DFT results

formula  case  method  remark  tantalum 4f7/2 core-electron binding energy shift (ΔCEBE) from the same level in the substrate [eV]
bare θ-TaN(0001), ending in Ta  surface Ta atom (bonded to 3 N, and to 2 C and 2 O of the adsorbate; 0.1 Å above the adsorbate-free surface's top heavy atom) beside reacted Mo(CO)6 (split into C5MoO5 (on Ta) and CO (on Ta)), coverage 1.12 × 10¹⁴ cm⁻²  PBEsol ΔSCF on r²SCAN+rVV10 geometries  its lab check passed, but had no case like this; the surface is metastable, as it has a lower form; other products may be lower  -0.15